1. hexagonal CaRh₃Sn₂ (P6mm): GGA-PBEsol density of states within about 0.4 eV of the Fermi level 0.521 states/eV per atom
2. tetragonal V₇Ir (I4/mmm), neutral vanadium-on-Ir antisite defect, calculated in a cell of 32 atoms: GGA-PBEsol density of states within about 0.4 eV of the Fermi level 1.154 states/eV per atom
3. trigonal TlIrCrO₆ (P312): r²SCAN (remark: doubtful) density of states within about 0.4 eV of the Fermi level 0.393 states/eV per atom, largest spin moment on one atom 2.055 μB
4. orthorhombic Cu₃SbS₄ (Pmn2₁), Cd(Sb) center, 1 in every 4 substituted: GGA-PBEsol density of states within about 0.4 eV of the Fermi level 0.437 states/eV per atom
5. trigonal Ag₈CuIn₅ (P3m1), Pt(Ag) center (site 2 of 8), 4.17% Pt doping: HSE (remark: doubtful: the cells may differ in a second way, such as a distortion that only some of them made, so their differences needn't come from the stated change) density of states within about 0.4 eV of the Fermi level 0.262 states/eV per atom
6. monoclinic VSn₂TaSe₈ (P2/m): rVV10 density of states within about 0.4 eV of the Fermi level 0.554 states/eV per atom, spin polarisation near the Fermi level 28.70 %, largest spin moment on one atom 0.956 μB
7. CaMg8 (I4/mmm): optPBE-vdW density of states within about 0.4 eV of the Fermi level 0.495 states/eV per atom
8. D022 MoNi₃, V(Ni)× center (site 1 of 2), calculated in a cell of 36 atoms: r²SCAN density of states within about 0.4 eV of the Fermi level 0.782 states/eV per atom
9. cubic CuS (F-43m): HSE density of states within about 0.4 eV of the Fermi level 0.628 states/eV per atom
10. monoclinic Sc₃SnS₂ (C2/m): HSE12s density of states within about 0.4 eV of the Fermi level 0.478 states/eV per atom
11. tetragonal La₂TiIr₃Si₄ (P-4m2): HSE density of states within about 0.4 eV of the Fermi level 0.517 states/eV per atom
12. Nb2V3Al (R-3m): r²SCAN density of states within about 0.4 eV of the Fermi level 1.052 states/eV per atom